## perovskite SrTiO$_3$:Sn (4 Sn_Ti per 8 f.u.), a single unstressed quasirandom cell of Cc symmetry, pseudocubic lattice parameters a ≤ b ≤ c
PBEsol on r2SCAN+rVV10 geometries results
remark: not checked against measurements
average Born effective charge of Sn along the a axis: 4.62 e
⟨Z*$_{bb}$⟩ of Sn: 4.67 e
mean Born effective charge Z*$_{cc}$ of Sn: 4.67 e
average Born effective charge of O along the a axis: -2.66 e
⟨Z*$_{bb}$⟩ of O: -2.65 e
mean Born effective charge Z*$_{cc}$ of O: -2.65 e

## periodic (100) heterostructure of rutile-structured TiO$_2$ and SnO$_2$, 1 and 1 cation planes in turn, stress-free, space group Cmm2, the ideal rutile cell's axes
PBEsol on r2SCAN+rVV10 geometries results
remark: not checked against measurements
average Born effective charge of Sn along the a axis: 5.03 e
⟨Z*$_{bb}$⟩ of Sn: 5.03 e
mean Born effective charge Z*$_{cc}$ of Sn: 4.39 e
average Born effective charge of Ti along the a axis: 4.97 e
⟨Z*$_{bb}$⟩ of Ti: 4.97 e
mean Born effective charge Z*$_{cc}$ of Ti: 7.05 e